Computed values

[r2SCAN+U and HSE06] BiNi₂BP₂O₁₀ (P2₁/m): static dielectric constant κ = 12